Calculated properties

HSE gives MgZn2S3 in I-4m2 (+1.5% shear strain between [001] and [110]) a calculated band gap of 3.64 eV.

HSE gives B1 GaN (-1% biaxial strain in the (111) plane) a calculated band gap of 2.03 eV. When unstrained GaN (wurtzite, P63mc) is measured, the band gap is 3.39 eV (298 K).

HSE gives KH2N in Cm a calculated band gap of 3.32 eV.

HSE06+D3(BJ) predicts that Ag2ZrCl6 in R-3 (+2% biaxial strain in the (0001) plane, other dimensions held) has a calculated band gap of 4.10 eV.

AM05 predicts that InGa6P7 in Imm2 has a calculated band gap of 1.44 eV.

HSE gives Li2CaMgBr5Cl in P1 a calculated band gap of 5.72 eV.

DD-r2SCANH+SOC gives Mg2Zn2SSe3 in Pmm2 a calculated band gap of 3.61 eV.

HISS+SOC gives ScBiO3 in Cc (+3% biaxial strain in the (100) plane) a calculated band gap of 4.15 eV.